Computed values

[B3LYP-D4/C-PCM] TS1 for Si–O cleavage by HF in the SiO2 cluster model Si(OH)3-OSi(OH)3 in aqueous solution, 1 further explicit water, etchant at 1 mol/L, associative path; at this point: Si-F forms and H transfer: Si–O distance to the leaving group = 1.662 Å, magnitude of the imaginary vibrational frequency = 211 cm⁻¹, incipient Si–F bond length = 2.073 Å, angle between the incoming and leaving groups at the reaction center = 83 °
[B3LYP-D4/C-PCM] reaction intermediate for aqueous wet-etch cleavage of the Si-O bond in Si(OH)F2-OSiH3, a cluster representing SiO2, by acid hydrolysis with H3O⁺, no further explicit waters, etchant at 1 mol/L, associative path; at this point: adduct: Si–O distance to the leaving group = 1.837 Å
[B3LYP-D4/C-PCM] the sixth transition state in the aqueous cleavage of the Si-O bond of Si(NH2)2(OH)-OSiH3 (a cluster model of silicon oxynitride) by HF with HCl, 3 further explicit waters, etchant at 1 mol/L, its parts already together, associative path; at this point: H transfer: Si–O distance to the leaving group = 1.868 Å, magnitude of the imaginary vibrational frequency = 539 cm⁻¹
[B3LYP-D4/C-PCM] intermediate in the aqueous cleavage of the Si-O bond of Si(CH3)(OH)2-OH (a cluster model of a low-k organosilicate) by water (helped by H3PO4), 3 further explicit waters, etchant at 1 mol/L, associative path; at this point: adduct: Si–O distance to the leaving group = 1.956 Å
[B3LYP-D4/C-PCM] aqueous-phase first transition state for Si-O bond cleavage of Si(OH)F2-OSi(OH)3, a SiO2 cluster model, by OH⁻ in the presence of N(CH3)4⁺, 3 further explicit waters, etchant at 1 mol/L, its parts already together, associative path; at this point: Si-O forms: Si–O distance to the leaving group = 1.616 Å, magnitude of the imaginary vibrational frequency = 136 cm⁻¹, incipient Si–O bond length = 2.167 Å, angle between the incoming and leaving groups at the reaction center = 86 °
[B3LYP-D4/C-PCM] second intermediate in the aqueous cleavage of the Si-O bond of Si(CH3)F2-OSiH3 (a cluster model of a low-k organosilicate) by water (helped by H3PO4), 3 further explicit waters, etchant at 1 mol/L, associative path; at this point: adduct: Si–O distance to the leaving group = 1.833 Å
[B3LYP-D4/C-PCM] second transition state in the aqueous cleavage of the Si-O bond of Si(CH3)2-O in the ring Si(CH3)2O(SiH2O)3 (a cluster model of a low-k organosilicate) by HF, 3 further explicit waters, etchant at 1 mol/L, associative path; at this point: Si-O breaks and 2 H transfers: Si–O distance to the leaving group = 1.928 Å, magnitude of the imaginary vibrational frequency = 468 cm⁻¹
[B3LYP-D4/C-PCM] aqueous Si(CH=CH2)(CH3)2-OSiH3, before any attack on the bond shown by the dash: Si–O distance to the leaving group = 1.665 Å
[B3LYP-D4/C-PCM] second transition state in the aqueous cleavage of the Si-O bond of Si(OH)3-OH by water, 6 further explicit waters, in pure water, associative path; at this point: 2 H transfers: Si–O distance to the leaving group = 1.775 Å, magnitude of the imaginary vibrational frequency = 625 cm⁻¹
[B3LYP-D4/C-PCM] TS1 for Si–O cleavage by HF in the SiO2 cluster model Si(OH)2F-OSiH3 in aqueous solution, 4 further explicit waters, etchant at 1 mol/L, associative path; at this point: Si-F forms: Si–O distance to the leaving group = 1.630 Å, magnitude of the imaginary vibrational frequency = 186 cm⁻¹, incipient Si–F bond length = 2.257 Å, angle between the incoming and leaving groups at the reaction center = 82 °
[B3LYP-D4/C-PCM] the first transition state in the aqueous cleavage of the Si-O bond of Si(OH)3-OSiH3 (a cluster model of SiO2) by HF2⁻, 6 further explicit waters, etchant at 1 mol/L, associative path; at this point: Si-F forms: Si–O distance to the leaving group = 1.671 Å, magnitude of the imaginary vibrational frequency = 158 cm⁻¹, incipient Si–F bond length = 2.205 Å, angle between the incoming and leaving groups at the reaction center = 175 °
[B3LYP-D4/C-PCM] the intermediate in the aqueous cleavage of the Si-O bond of SiH2(GeH3)-OH (a cluster model of SiGe) by acid hydrolysis with H3O⁺, 3 further explicit waters, etchant at 1 mol/L, associative path; at this point: adduct: Si–O distance to the leaving group = 1.796 Å